First-principles data

* TMA on the clean Al(111) surface, adsorbed as the whole molecule, 0.91 per square nanometre: r²SCAN+rVV10 (remark: this method missed its lab check; counts from the monomer, though the vapour can be largely dimers) adsorption energy (negative if bound) -0.68 eV
* reaction SiBr* → Br* + Si* on Si-terminated C49-TiSi2(021) (axes a < c < b): harmonic transition-state theory on r²SCAN+rVV10//rev-vdW-DF2 (remark: the same calculation in rev-vdW-DF2 missed its lab check on barriers) log10 of the forward rate constant in s⁻¹ (200 °C) 5.6, log10 of the forward rate constant in s⁻¹ (300 °C) 6.8, log10 of the forward rate constant in s⁻¹ (400 °C) 7.6, log10 of the backward rate constant in s⁻¹ (300 °C, per site at unit coverages) 4.3
* NiAl (space group Pm-3m), Pd on Ni's site, rich limits set by the pure elements or spontaneous vacancies, ignoring other compounds: RPBE on r²SCAN geometries (remark: not checked against measurements) solution energy (Ni-rich, Pd from bulk Pd) -0.21 eV, solution energy (Al-rich, Pd from bulk Pd) -1.25 eV
* InP (space group F-43m), under (110)[001] shear, all other stress components relaxed: DFT (r2SCAN) (remark: this method missed its lab check) ideal shear strength (first peak of the true stress) 11.6 GPa, ratio of the ideal strength to the shear modulus 0.253